Simulation summary

| Compound | Symmetry | System | Functional | Remark | Result |
|---|---|---|---|---|---|
| cubic Mg-Rh-In compound MgRh2In | Fm-3m | rhodium-site platinum, 1 in 16 | r2SCAN+rVV10 | doubtful: it includes the strain energy of another functional's geometry | substitution energy -0.51 eV |
| orthorhombic In2BaS2Se2 | Cccm | neutral barium on the indium site, 28-atom cell, from the pure elements | DFT-HSE06 | doubtful: it includes the strain energy of another functional's geometry | defect formation energy -0.48 eV |